DFT results

crystal & symmetry & case & method & frequency of the lowest Γ-point optical mode (negative values denote imaginary frequencies) [cm^-1] \\
\hline
ordered Cd0.25Zn0.75S0.75Se0.25 & P3m1 & ε_biax = +4.5% in the (0001) plane & PET-OMat-S (machine-learned potential) & 42.04 \\